[r2SCAN ΔSCF on r2SCAN+rVV10 geometries] α-cristobalite SiO2(101) surface with 4.9 single silanol groups per nm², Si atom (in C6H18SbSi2Zn; bonded to 3 C and Sb; one of 2 alike) of the adsorbed product of the step O-ZnCl* + Sb(SiMe3)3 → O-Zn(Sb(SiMe3)2)* + SiMe3Cl (earlier: ZnCl2 binds at O-H and loses Cl as HCl), coverage 0.61 per nm² (remark: its lab check passed, but had no case like this; the product may have lower forms): initial-state contribution to the Si 2p3/2 core-level shift relative to the substrate peak = -2.10 eV
[r2SCAN ΔSCF on r2SCAN+rVV10 geometries] H/Si0.5Ge0.5(100)-(2×1) with two H per dimer, one on each atom, surface Si atom (bonded to 3 Ge, and to W of the adsorbate; 0.1 Å below the adsorbate-free surface's top heavy atom) beside the adsorbed product of the step Si-H* + WF6 → Si-WF5* + HF, coverage 0.82 per nm² (remark: its lab check passed, but had no case like this; one random arrangement of the alloy; the product may have lower forms): initial-state contribution to the Si 2p3/2 core-level shift relative to the substrate peak = 0.07 eV